First-principles data

| Crystal | Case | Method | Shortest Si–Co bond [Å] | max. Si-Co bond distance [Å] | Surface–adsorbate Si–O bond length [Å] |
|---|---|---|---|---|---|
| clean Si-Co-Si trilayer-terminated CoSi2(111) | surface Si atom (bonded to 3 Co, and to O of the adsorbate; level with the adsorbate-free surface's top heavy atom) beside intact adsorbed NO, coverage 0.91 per nm² | r2SCAN+rVV10 | 2.27 | 2.37 | 1.75 |